Relaxed structures from a DFT study of the reaction GeH3SiH3(g) → GeH3* + SiH3* (dissociative adsorption; the two halves go to facing atoms of two dimer rows) at whichever two nearby dimer atoms give the lowest path (bare Ge and bare Ge) on clean Ge(001)-2×1

They can include metastable forms and reference structures, such as a clean host or a free molecule. Learned potentials proposed many of the starting structures, and made any amorphous part.

A slab (Ge113H38Si), relaxed in r2SCAN+rVV10 with the first 64 atoms held:
152
Lattice="16.001 0 0 0 16.001 0 0 0 27.5" pbc="T T F"
H 2 0.829 6
H 6 0.829 6
H 10.001 0.829 6
H 14.001 0.829 6
H 2 3.171 6
H 6 3.171 6
H 10.001 3.171 6
H 14.001 3.171 6
H 2 4.829 6
H 6 4.829 6
H 10.001 4.829 6
H 14.001 4.829 6
H 2 7.171 6
H 6 7.171 6
H 10.001 7.171 6
H 14.001 7.171 6
H 2 8.83 6
H 6 8.83 6
H 10.001 8.83 6
H 14.001 8.83 6
H 2 11.172 6
H 6 11.172 6
H 10.001 11.172 6
H 14.001 11.172 6
H 2 12.83 6
H 6 12.83 6
H 10.001 12.83 6
H 14.001 12.83 6
H 2 15.172 6
H 6 15.172 6
H 10.001 15.172 6
H 14.001 15.172 6
Ge 2 2 7
Ge 6 2 7
Ge 10.001 2 7
Ge 14.001 2 7
Ge 2 6 7
Ge 6 6 7
Ge 10.001 6 7
Ge 14.001 6 7
Ge 2 10.001 7
Ge 6 10.001 7
Ge 10.001 10.001 7
Ge 14.001 10.001 7
Ge 2 14.001 7
Ge 6 14.001 7
Ge 10.001 14.001 7
Ge 14.001 14.001 7
Ge 0 2 8.414
Ge 4 2 8.414
Ge 8.001 2 8.414
Ge 12.001 2 8.414
Ge 0 6 8.414
Ge 4 6 8.414
Ge 8.001 6 8.414
Ge 12.001 6 8.414
Ge 0 10.001 8.414
Ge 4 10.001 8.414
Ge 8.001 10.001 8.414
Ge 12.001 10.001 8.414
Ge 0 14.001 8.414
Ge 4 14.001 8.414
Ge 8.001 14.001 8.414
Ge 12.001 14.001 8.414
Ge 4.065 0 9.825
Ge 7.989 0 9.825
Ge 12.063 0 9.824
Ge 15.988 0 9.825
Ge 4.015 4 9.826
Ge 7.941 4.001 9.826
Ge 12.016 3.997 9.821
Ge 15.938 4.001 9.824
Ge 4.063 8 9.824
Ge 7.987 8.001 9.824
Ge 12.06 8.001 9.822
Ge 15.984 7.999 9.822
Ge 4.015 12.001 9.825
Ge 7.941 12.001 9.826
Ge 12.014 12.003 9.822
Ge 15.936 12.002 9.822
Ge 10.032 0 11.148
Ge 1.969 3.999 11.146
Ge 9.977 3.997 11.143
Ge 2.028 7.997 11.139
Ge 10.031 8.001 11.144
Ge 1.966 12.001 11.141
Ge 9.974 12 11.146
Ge 2.034 15.999 11.145
Ge 6.033 0.001 11.332
Ge 14.03 0.001 11.33
Ge 5.973 4.002 11.332
Ge 13.97 4 11.327
Ge 6.03 8.001 11.329
Ge 14.028 8.001 11.326
Ge 5.972 12 11.331
Ge 13.968 12.004 11.327
Ge 1.999 1.998 12.535
Ge 10 1.999 12.538
Ge 1.998 6.001 12.535
Ge 9.997 5.995 12.523
Ge 1.989 9.997 12.522
Ge 9.989 10.003 12.53
Ge 2.001 13.998 12.535
Ge 10 14 12.536
Ge 6.002 2.002 12.792
Ge 13.997 2.002 12.79
Ge 6.003 6.004 12.795
Ge 13.988 6.001 12.786
Ge 5.999 10 12.791
Ge 13.986 10.003 12.782
Ge 6.002 14 12.794
Ge 13.998 14.002 12.791
Ge 3.914 1.874 14.128
Ge 11.911 1.877 14.135
Ge 0.084 2.128 14.127
Ge 8.086 2.133 14.135
Ge 0.077 5.867 14.12
Ge 8.108 5.875 14.1
Ge 3.912 6.132 14.132
Ge 11.902 6.143 14.125
Ge 3.899 9.876 14.109
Ge 11.903 9.863 14.124
Ge 0.074 10.136 14.116
Ge 8.097 10.126 14.111
Ge 0.087 13.872 14.127
Ge 8.089 13.871 14.134
Ge 3.915 14.131 14.132
Ge 11.913 14.134 14.131
Ge 0.986 0 14.917
Ge 8.988 0.003 14.922
Ge 3.012 4.002 14.917
Ge 11.008 4.01 14.908
Ge 0.959 8.003 14.902
Ge 3.011 12.003 14.916
Ge 11.018 11.999 14.903
Ge 8.944 8 15.018
Ge 3.377 0.003 15.741
Ge 11.379 0.003 15.745
Ge 0.621 4.001 15.737
Ge 8.622 4.019 15.729
Ge 3.344 8.012 15.718
Ge 0.621 11.998 15.735
Ge 8.635 11.988 15.728
Ge 11.402 8.005 15.77
H 6.173 6.838 16.707
H 5.6 10.564 16.652
H 8.301 8.077 16.814
Ge 6.932 7.815 17.59
Si 5.906 9.92 17.952
H 4.661 9.699 18.726
H 6.847 10.756 18.733
H 7.407 7.112 18.857

A slab (Ge113H38Si), relaxed in r2SCAN+rVV10 with the first 64 atoms held:
152
Lattice="16.001 0 0 0 16.001 0 0 0 27.5" pbc="T T F"
H 2 0.829 6
H 6 0.829 6
H 10.001 0.829 6
H 14.001 0.829 6
H 2 3.171 6
H 6 3.171 6
H 10.001 3.171 6
H 14.001 3.171 6
H 2 4.829 6
H 6 4.829 6
H 10.001 4.829 6
H 14.001 4.829 6
H 2 7.171 6
H 6 7.171 6
H 10.001 7.171 6
H 14.001 7.171 6
H 2 8.83 6
H 6 8.83 6
H 10.001 8.83 6
H 14.001 8.83 6
H 2 11.172 6
H 6 11.172 6
H 10.001 11.172 6
H 14.001 11.172 6
H 2 12.83 6
H 6 12.83 6
H 10.001 12.83 6
H 14.001 12.83 6
H 2 15.172 6
H 6 15.172 6
H 10.001 15.172 6
H 14.001 15.172 6
Ge 2 2 7
Ge 6 2 7
Ge 10.001 2 7
Ge 14.001 2 7
Ge 2 6 7
Ge 6 6 7
Ge 10.001 6 7
Ge 14.001 6 7
Ge 2 10.001 7
Ge 6 10.001 7
Ge 10.001 10.001 7
Ge 14.001 10.001 7
Ge 2 14.001 7
Ge 6 14.001 7
Ge 10.001 14.001 7
Ge 14.001 14.001 7
Ge 0 2 8.414
Ge 4 2 8.414
Ge 8.001 2 8.414
Ge 12.001 2 8.414
Ge 0 6 8.414
Ge 4 6 8.414
Ge 8.001 6 8.414
Ge 12.001 6 8.414
Ge 0 10.001 8.414
Ge 4 10.001 8.414
Ge 8.001 10.001 8.414
Ge 12.001 10.001 8.414
Ge 0 14.001 8.414
Ge 4 14.001 8.414
Ge 8.001 14.001 8.414
Ge 12.001 14.001 8.414
Ge 4.066 0 9.825
Ge 7.989 0 9.825
Ge 12.063 0 9.824
Ge 15.988 0 9.826
Ge 4.014 4 9.825
Ge 7.939 4.001 9.825
Ge 12.012 3.998 9.822
Ge 15.935 3.999 9.822
Ge 4.064 8 9.823
Ge 7.988 8.001 9.823
Ge 12.061 8 9.822
Ge 15.984 8.002 9.822
Ge 4.016 12 9.826
Ge 7.941 12 9.826
Ge 12.016 12.003 9.82
Ge 15.938 12.001 9.824
Ge 2.035 0.002 11.145
Ge 10.032 0.001 11.148
Ge 1.965 4 11.141
Ge 9.973 4 11.146
Ge 2.029 8.005 11.138
Ge 10.032 8.001 11.143
Ge 1.968 12.001 11.144
Ge 9.977 12.004 11.142
Ge 6.033 0 11.332
Ge 5.971 4.002 11.332
Ge 13.967 3.998 11.326
Ge 6.03 8 11.329
Ge 14.028 8.001 11.326
Ge 5.972 11.998 11.333
Ge 13.969 12.001 11.327
Ge 14.03 15.999 11.33
Ge 1.999 2.003 12.537
Ge 10 2.001 12.538
Ge 1.988 6.004 12.521
Ge 9.99 5.998 12.527
Ge 1.998 10 12.535
Ge 9.998 10.007 12.522
Ge 1.999 14.001 12.533
Ge 10 14.001 12.535
Ge 6.001 2.002 12.793
Ge 13.997 1.999 12.788
Ge 5.999 6.002 12.794
Ge 13.984 5.999 12.783
Ge 6.003 9.997 12.794
Ge 13.987 10.001 12.785
Ge 6.002 13.999 12.794
Ge 13.996 13.999 12.792
Ge 3.915 1.871 14.132
Ge 11.914 1.868 14.133
Ge 0.082 2.125 14.127
Ge 8.086 2.128 14.136
Ge 0.073 5.861 14.115
Ge 8.1 5.875 14.107
Ge 3.897 6.129 14.109
Ge 11.901 6.141 14.124
Ge 3.913 9.871 14.131
Ge 11.902 9.86 14.126
Ge 0.075 10.132 14.12
Ge 8.11 10.126 14.097
Ge 0.084 13.868 14.126
Ge 8.089 13.866 14.134
Ge 3.913 14.129 14.128
Ge 11.909 14.126 14.133
Ge 3.007 3.999 14.913
Ge 11.016 4.004 14.901
Ge 0.956 7.994 14.9
Ge 3.011 12.001 14.916
Ge 11.007 11.992 14.907
Ge 0.984 15.997 14.915
Ge 8.988 15.998 14.922
Ge 8.943 8.002 15.021
Ge 3.375 -0.001 15.741
Ge 0.616 3.999 15.736
Ge 8.634 4.013 15.725
Ge 3.341 7.991 15.719
Ge 0.619 11.997 15.739
Ge 8.621 11.981 15.731
Ge 11.38 15.999 15.745
Ge 11.404 7.999 15.772
H 5.63 5.428 16.631
H 6.162 9.159 16.671
H 8.304 7.93 16.813
Ge 6.921 8.194 17.568
Si 5.917 6.078 17.932
H 6.862 5.255 18.723
H 4.664 6.29 18.697
H 7.379 8.907 18.837

A slab (Ge113H38Si), relaxed in r2SCAN+rVV10 with the first 64 atoms held:
152
Lattice="16.001 0 0 0 16.001 0 0 0 27.5" pbc="T T F"
H 2 0.829 6
H 6 0.829 6
H 10.001 0.829 6
H 14.001 0.829 6
H 2 3.171 6
H 6 3.171 6
H 10.001 3.171 6
H 14.001 3.171 6
H 2 4.829 6
H 6 4.829 6
H 10.001 4.829 6
H 14.001 4.829 6
H 2 7.171 6
H 6 7.171 6
H 10.001 7.171 6
H 14.001 7.171 6
H 2 8.83 6
H 6 8.83 6
H 10.001 8.83 6
H 14.001 8.83 6
H 2 11.172 6
H 6 11.172 6
H 10.001 11.172 6
H 14.001 11.172 6
H 2 12.83 6
H 6 12.83 6
H 10.001 12.83 6
H 14.001 12.83 6
H 2 15.172 6
H 6 15.172 6
H 10.001 15.172 6
H 14.001 15.172 6
Ge 2 2 7
Ge 6 2 7
Ge 10.001 2 7
Ge 14.001 2 7
Ge 2 6 7
Ge 6 6 7
Ge 10.001 6 7
Ge 14.001 6 7
Ge 2 10.001 7
Ge 6 10.001 7
Ge 10.001 10.001 7
Ge 14.001 10.001 7
Ge 2 14.001 7
Ge 6 14.001 7
Ge 10.001 14.001 7
Ge 14.001 14.001 7
Ge 0 2 8.414
Ge 4 2 8.414
Ge 8.001 2 8.414
Ge 12.001 2 8.414
Ge 0 6 8.414
Ge 4 6 8.414
Ge 8.001 6 8.414
Ge 12.001 6 8.414
Ge 0 10.001 8.414
Ge 4 10.001 8.414
Ge 8.001 10.001 8.414
Ge 12.001 10.001 8.414
Ge 0 14.001 8.414
Ge 4 14.001 8.414
Ge 8.001 14.001 8.414
Ge 12.001 14.001 8.414
Ge 4.062 0 9.823
Ge 7.988 0 9.824
Ge 12.062 0 9.824
Ge 15.986 0 9.825
Ge 4.012 4 9.824
Ge 7.94 4.001 9.825
Ge 12.015 3.998 9.823
Ge 15.937 4 9.824
Ge 4.062 8 9.823
Ge 7.989 8.001 9.824
Ge 12.062 8 9.823
Ge 15.987 8.001 9.825
Ge 4.014 12 9.825
Ge 7.942 12 9.825
Ge 12.018 12.003 9.821
Ge 15.938 12 9.825
Ge 2.031 0.001 11.144
Ge 10.032 0.001 11.147
Ge 1.967 4 11.145
Ge 9.973 3.999 11.145
Ge 2.032 8.002 11.145
Ge 10.033 8.003 11.146
Ge 1.968 11.999 11.146
Ge 9.979 12.002 11.141
Ge 6.03 0.002 11.327
Ge 14.029 -0.001 11.331
Ge 5.97 4 11.328
Ge 13.969 4.001 11.33
Ge 6.03 8.001 11.327
Ge 14.028 8.001 11.329
Ge 5.971 11.999 11.329
Ge 13.97 11.998 11.332
Ge 1.998 2 12.535
Ge 9.999 2 12.538
Ge 1.997 6.002 12.533
Ge 9.994 5.997 12.526
Ge 2 10 12.538
Ge 9.999 10.01 12.525
Ge 1.998 14.001 12.533
Ge 10.001 14 12.532
Ge 5.999 2.001 12.789
Ge 13.996 2 12.791
Ge 5.997 6.001 12.788
Ge 13.99 6.001 12.791
Ge 6.002 9.999 12.789
Ge 13.989 9.998 12.794
Ge 5.996 14.002 12.786
Ge 13.997 14 12.792
Ge 3.912 1.872 14.128
Ge 11.91 1.872 14.134
Ge 0.083 2.127 14.128
Ge 8.083 2.131 14.132
Ge 0.081 5.87 14.126
Ge 8.097 5.864 14.099
Ge 3.911 6.129 14.127
Ge 11.9 6.135 14.126
Ge 3.917 9.873 14.131
Ge 11.901 9.86 14.136
Ge 0.081 10.127 14.127
Ge 8.106 10.125 14.093
Ge 0.085 13.87 14.128
Ge 8.083 13.876 14.119
Ge 3.911 14.131 14.127
Ge 11.909 14.127 14.132
Ge 8.984 0.002 14.916
Ge 3.012 4 14.914
Ge 11.005 4.004 14.906
Ge 0.98 7.998 14.917
Ge 3.014 12.001 14.914
Ge 11.01 11.995 14.909
Ge 0.984 15.999 14.915
Ge 8.928 7.994 15.011
Ge 3.375 0.001 15.739
Ge 11.374 -0.001 15.742
Ge 0.621 4 15.738
Ge 8.618 4.013 15.73
Ge 3.374 7.999 15.739
Ge 0.623 11.998 15.738
Ge 8.614 11.998 15.71
Ge 11.383 7.991 15.769
H 8.081 7.853 16.705
H 6.373 9.578 17.12
Ge 7.444 8.774 17.842
H 10.303 10.203 17.875
H 6.794 7.728 18.744
Si 9.211 9.992 18.853
H 8.678 11.284 19.343
H 9.711 9.182 19.991

A slab (Ge113H40Si), relaxed in r2SCAN+rVV10 with the first 64 atoms held:
154
Lattice="16.001 0 0 0 16.001 0 0 0 27.5" pbc="T T F"
H 2 0.829 6
H 6 0.829 6
H 10.001 0.829 6
H 14.001 0.829 6
H 2 3.171 6
H 6 3.171 6
H 10.001 3.171 6
H 14.001 3.171 6
H 2 4.829 6
H 6 4.829 6
H 10.001 4.829 6
H 14.001 4.829 6
H 2 7.171 6
H 6 7.171 6
H 10.001 7.171 6
H 14.001 7.171 6
H 2 8.83 6
H 6 8.83 6
H 10.001 8.83 6
H 14.001 8.83 6
H 2 11.172 6
H 6 11.172 6
H 10.001 11.172 6
H 14.001 11.172 6
H 2 12.83 6
H 6 12.83 6
H 10.001 12.83 6
H 14.001 12.83 6
H 2 15.172 6
H 6 15.172 6
H 10.001 15.172 6
H 14.001 15.172 6
Ge 2 2 7
Ge 6 2 7
Ge 10.001 2 7
Ge 14.001 2 7
Ge 2 6 7
Ge 6 6 7
Ge 10.001 6 7
Ge 14.001 6 7
Ge 2 10.001 7
Ge 6 10.001 7
Ge 10.001 10.001 7
Ge 14.001 10.001 7
Ge 2 14.001 7
Ge 6 14.001 7
Ge 10.001 14.001 7
Ge 14.001 14.001 7
Ge 0 2 8.414
Ge 4 2 8.414
Ge 8.001 2 8.414
Ge 12.001 2 8.414
Ge 0 6 8.414
Ge 4 6 8.414
Ge 8.001 6 8.414
Ge 12.001 6 8.414
Ge 0 10.001 8.414
Ge 4 10.001 8.414
Ge 8.001 10.001 8.414
Ge 12.001 10.001 8.414
Ge 0 14.001 8.414
Ge 4 14.001 8.414
Ge 8.001 14.001 8.414
Ge 12.001 14.001 8.414
Ge 4.061 0 9.826
Ge 7.986 0 9.83
Ge 12.062 0 9.825
Ge 15.989 0 9.829
Ge 4.02 3.997 9.822
Ge 7.944 3.998 9.824
Ge 12.022 3.996 9.818
Ge 15.951 3.999 9.823
Ge 4.05 8.001 9.824
Ge 7.979 8.001 9.822
Ge 12.051 8.001 9.822
Ge 15.982 8 9.822
Ge 4.019 12.003 9.822
Ge 7.942 12.003 9.823
Ge 12.014 12.003 9.822
Ge 15.943 12.005 9.819
Ge 1.982 4.004 11.146
Ge 9.982 3.995 11.137
Ge 2.021 8.001 11.148
Ge 10.02 8.001 11.144
Ge 1.974 12.006 11.136
Ge 9.973 11.995 11.145
Ge 2.033 0.002 11.156
Ge 10.034 -0.001 11.153
Ge 6.025 0 11.336
Ge 14.027 0 11.334
Ge 5.974 4.002 11.33
Ge 13.978 3.997 11.32
Ge 6.017 8.002 11.326
Ge 14.018 8 11.322
Ge 5.975 11.999 11.33
Ge 13.973 12.005 11.32
Ge 1.992 2.007 12.542
Ge 9.993 2.003 12.539
Ge 1.967 5.996 12.523
Ge 9.969 5.989 12.502
Ge 1.945 10.016 12.504
Ge 9.95 10.003 12.522
Ge 1.99 13.998 12.539
Ge 9.991 13.994 12.535
Ge 5.992 2.004 12.795
Ge 13.996 2.003 12.792
Ge 6.028 6.002 12.791
Ge 14.031 5.993 12.776
Ge 6.023 10 12.794
Ge 14.024 10.008 12.775
Ge 5.991 13.998 12.797
Ge 13.995 13.998 12.793
Ge 3.884 9.973 14.048
Ge 3.905 1.868 14.141
Ge 11.909 1.861 14.135
Ge 0.078 2.131 14.137
Ge 8.078 2.129 14.135
Ge 0.113 5.904 14.119
Ge 8.129 5.907 14.109
Ge 3.907 6.04 14.086
Ge 11.909 6.022 14.052
Ge 11.904 9.978 14.054
Ge 0.106 10.099 14.119
Ge 8.11 10.081 14.146
Ge 0.076 13.869 14.138
Ge 8.078 13.867 14.134
Ge 3.903 14.142 14.14
Ge 11.905 14.139 14.133
Ge 0.975 -0.001 14.92
Ge 2.953 3.964 14.95
Ge 10.955 3.957 14.935
Ge 2.947 12.044 14.938
Ge 10.952 12.043 14.936
Ge 8.979 15.998 14.918
Ge 0.659 8.001 15.273
Ge 3.156 8.016 15.349
Ge 8.677 7.981 15.318
Ge 11.172 8 15.305
Ge 11.37 -0.001 15.745
Ge 0.566 4.02 15.741
Ge 8.571 4.02 15.733
Ge 0.563 11.981 15.743
Ge 8.573 11.985 15.745
Ge 3.365 0.004 15.751
H 0.193 8.002 16.743
H 11.757 7.998 16.728
Si 3.896 8.298 17.59
H 5.192 9.021 17.61
Ge 8.131 7.76 17.671
H 6.869 6.917 17.846
H 4.032 6.999 18.296
H 2.88 9.135 18.279
H 7.92 9.119 18.33
H 9.284 7.046 18.374

A slab (Ge113H38Si), relaxed in r2SCAN+rVV10 with the first 64 atoms held:
152
Lattice="16.001 0 0 0 16.001 0 0 0 27.5" pbc="T T F"
H 2 0.829 6
H 6 0.829 6
H 10.001 0.829 6
H 14.001 0.829 6
H 2 3.171 6
H 6 3.171 6
H 10.001 3.171 6
H 14.001 3.171 6
H 2 4.829 6
H 6 4.829 6
H 10.001 4.829 6
H 14.001 4.829 6
H 2 7.171 6
H 6 7.171 6
H 10.001 7.171 6
H 14.001 7.171 6
H 2 8.83 6
H 6 8.83 6
H 10.001 8.83 6
H 14.001 8.83 6
H 2 11.172 6
H 6 11.172 6
H 10.001 11.172 6
H 14.001 11.172 6
H 2 12.83 6
H 6 12.83 6
H 10.001 12.83 6
H 14.001 12.83 6
H 2 15.172 6
H 6 15.172 6
H 10.001 15.172 6
H 14.001 15.172 6
Ge 2 2 7
Ge 6 2 7
Ge 10.001 2 7
Ge 14.001 2 7
Ge 2 6 7
Ge 6 6 7
Ge 10.001 6 7
Ge 14.001 6 7
Ge 2 10.001 7
Ge 6 10.001 7
Ge 10.001 10.001 7
Ge 14.001 10.001 7
Ge 2 14.001 7
Ge 6 14.001 7
Ge 10.001 14.001 7
Ge 14.001 14.001 7
Ge 0 2 8.414
Ge 4 2 8.414
Ge 8.001 2 8.414
Ge 12.001 2 8.414
Ge 0 6 8.414
Ge 4 6 8.414
Ge 8.001 6 8.414
Ge 12.001 6 8.414
Ge 0 10.001 8.414
Ge 4 10.001 8.414
Ge 8.001 10.001 8.414
Ge 12.001 10.001 8.414
Ge 0 14.001 8.414
Ge 4 14.001 8.414
Ge 8.001 14.001 8.414
Ge 12.001 14.001 8.414
Ge 4.063 0 9.824
Ge 7.986 0 9.828
Ge 12.062 0 9.824
Ge 15.988 0 9.827
Ge 4.019 3.999 9.822
Ge 7.945 4 9.824
Ge 12.019 3.996 9.82
Ge 15.952 3.999 9.825
Ge 4.052 8.001 9.826
Ge 7.98 8 9.824
Ge 12.05 8.001 9.824
Ge 15.982 8 9.823
Ge 4.018 12.003 9.822
Ge 7.944 12.002 9.823
Ge 12.012 12.002 9.823
Ge 15.944 12.005 9.82
Ge 2.033 0.003 11.148
Ge 9.982 3.996 11.143
Ge 10.02 8 11.149
Ge 1.973 12.008 11.141
Ge 10.033 15.997 11.15
Ge 1.981 4.005 11.152
Ge 2.02 8.001 11.151
Ge 9.974 11.991 11.152
Ge 6.026 0 11.334
Ge 14.026 0.001 11.33
Ge 5.974 4 11.326
Ge 13.978 3.993 11.317
Ge 6.018 8.002 11.33
Ge 14.019 8.001 11.324
Ge 5.976 12.002 11.326
Ge 13.973 12.009 11.317
Ge 1.995 2.003 12.537
Ge 9.995 1.998 12.538
Ge 1.976 6.003 12.536
Ge 9.958 5.995 12.516
Ge 1.953 10.01 12.513
Ge 9.938 9.993 12.538
Ge 1.992 14.003 12.535
Ge 9.993 13.995 12.536
Ge 5.994 2.003 12.793
Ge 13.995 2.001 12.789
Ge 6.027 5.996 12.789
Ge 14.028 5.991 12.774
Ge 6.023 10.007 12.79
Ge 14.021 10.011 12.772
Ge 5.994 13.999 12.795
Ge 13.993 14.001 12.791
Ge 3.907 1.863 14.135
Ge 11.91 1.861 14.134
Ge 0.079 2.126 14.128
Ge 8.079 2.13 14.133
Ge 0.102 5.896 14.121
Ge 8.115 5.903 14.119
Ge 3.919 6.037 14.098
Ge 11.92 6.032 14.065
Ge 3.894 9.976 14.054
Ge 11.914 9.976 14.065
Ge 0.095 10.102 14.119
Ge 0.076 13.874 14.129
Ge 8.08 13.868 14.133
Ge 3.905 14.143 14.134
Ge 11.906 14.145 14.133
Ge 8.095 10.089 14.158
Ge 0.978 -0.002 14.917
Ge 8.981 -0.001 14.916
Ge 2.956 3.96 14.939
Ge 10.963 3.961 14.927
Ge 2.951 12.046 14.929
Ge 10.958 12.046 14.929
Ge 0.644 7.999 15.283
Ge 3.149 8.017 15.347
Ge 8.65 7.983 15.323
Ge 11.173 8.004 15.335
Ge 11.372 0.002 15.747
Ge 0.571 4.009 15.731
Ge 8.58 4.015 15.733
Ge 0.567 11.99 15.732
Ge 8.579 11.992 15.749
Ge 3.368 0.002 15.75
Si 3.932 8.325 17.571
H 5.238 9.03 17.55
Ge 8.118 7.741 17.68
H 6.868 6.884 17.856
H 4.063 7.042 18.306
H 2.941 9.191 18.262
H 9.284 7.033 18.368
H 7.898 9.093 18.352

A slab (Ge113H38Si), relaxed in r2SCAN+rVV10 with the first 64 atoms held:
152
Lattice="16.001 0 0 0 16.001 0 0 0 27.5" pbc="T T F"
H 2 0.829 6
H 6 0.829 6
H 10.001 0.829 6
H 14.001 0.829 6
H 2 3.171 6
H 6 3.171 6
H 10.001 3.171 6
H 14.001 3.171 6
H 2 4.829 6
H 6 4.829 6
H 10.001 4.829 6
H 14.001 4.829 6
H 2 7.171 6
H 6 7.171 6
H 10.001 7.171 6
H 14.001 7.171 6
H 2 8.83 6
H 6 8.83 6
H 10.001 8.83 6
H 14.001 8.83 6
H 2 11.172 6
H 6 11.172 6
H 10.001 11.172 6
H 14.001 11.172 6
H 2 12.83 6
H 6 12.83 6
H 10.001 12.83 6
H 14.001 12.83 6
H 2 15.172 6
H 6 15.172 6
H 10.001 15.172 6
H 14.001 15.172 6
Ge 2 2 7
Ge 6 2 7
Ge 10.001 2 7
Ge 14.001 2 7
Ge 2 6 7
Ge 6 6 7
Ge 10.001 6 7
Ge 14.001 6 7
Ge 2 10.001 7
Ge 6 10.001 7
Ge 10.001 10.001 7
Ge 14.001 10.001 7
Ge 2 14.001 7
Ge 6 14.001 7
Ge 10.001 14.001 7
Ge 14.001 14.001 7
Ge 0 2 8.414
Ge 4 2 8.414
Ge 8.001 2 8.414
Ge 12.001 2 8.414
Ge 0 6 8.414
Ge 4 6 8.414
Ge 8.001 6 8.414
Ge 12.001 6 8.414
Ge 0 10.001 8.414
Ge 4 10.001 8.414
Ge 8.001 10.001 8.414
Ge 12.001 10.001 8.414
Ge 0 14.001 8.414
Ge 4 14.001 8.414
Ge 8.001 14.001 8.414
Ge 12.001 14.001 8.414
Ge 4.063 -0.001 9.823
Ge 7.99 0.004 9.827
Ge 12.055 0 9.831
Ge 15.981 -0.001 9.832
Ge 4.02 3.999 9.823
Ge 7.944 4.003 9.826
Ge 12.021 3.998 9.818
Ge 15.951 3.997 9.816
Ge 4.059 8.001 9.824
Ge 7.963 7.999 9.813
Ge 12.042 8.002 9.823
Ge 15.987 8.001 9.823
Ge 4.021 12.001 9.826
Ge 7.952 11.996 9.833
Ge 12.02 12.002 9.823
Ge 15.948 12.004 9.819
Ge 1.976 3.997 11.142
Ge 9.987 3.996 11.143
Ge 2.028 8.003 11.148
Ge 9.997 8.013 11.132
Ge 1.973 12.003 11.144
Ge 2.032 15.997 11.145
Ge 9.994 12.01 11.162
Ge 10.026 15.994 11.162
Ge 5.974 4 11.331
Ge 13.983 3.981 11.31
Ge 6.02 8.004 11.335
Ge 14.015 8.009 11.313
Ge 5.976 12.002 11.332
Ge 13.983 12.025 11.318
Ge 6.031 15.997 11.327
Ge 14.02 15.986 11.343
Ge 2.001 1.999 12.533
Ge 9.991 2.007 12.548
Ge 1.998 5.998 12.529
Ge 9.924 6.013 12.501
Ge 1.999 10.004 12.539
Ge 9.933 9.987 12.532
Ge 2.001 13.999 12.54
Ge 10.023 14.007 12.554
Ge 14.044 5.992 12.743
Ge 5.998 1.996 12.787
Ge 14.005 1.996 12.792
Ge 5.995 5.996 12.791
Ge 6.014 10.008 12.797
Ge 14.028 10.014 12.758
Ge 6.022 14.003 12.792
Ge 13.973 13.995 12.828
Ge 11.938 5.959 14.043
Ge 11.922 1.828 14.142
Ge 3.914 1.869 14.128
Ge 0.091 2.123 14.129
Ge 8.077 2.106 14.139
Ge 0.094 5.865 14.132
Ge 8.083 5.891 14.119
Ge 3.908 6.13 14.125
Ge 3.921 9.876 14.12
Ge 0.086 10.143 14.138
Ge 8.091 10.148 14.143
Ge 11.923 10.14 14.051
Ge 8.1 13.83 14.137
Ge 0.082 13.865 14.133
Ge 3.928 14.133 14.122
Ge 11.866 14.058 14.15
Ge 10.915 3.909 14.924
Ge 3.014 3.998 14.915
Ge 0.979 8.006 14.91
Ge 11.06 8.047 14.898
Ge 3.029 12.006 14.91
Ge 0.989 15.992 14.915
Ge 8.994 15.969 14.903
Ge 8.587 8.009 15.278
Ge 11.124 12.049 15.387
Ge 0.62 3.992 15.747
Ge 8.543 4.007 15.735
Ge 3.37 8.006 15.733
Ge 3.381 15.998 15.739
Ge 11.372 15.963 15.727
Ge 0.64 12.008 15.753
Ge 8.578 11.99 15.8
H 13.858 11.761 17.199
Ge 12.349 11.766 17.461
Si 8.285 7.99 17.642
H 6.833 7.949 17.945
H 11.969 10.414 18.07
H 8.945 6.795 18.226
H 8.882 9.216 18.227
H 12.03 12.864 18.472
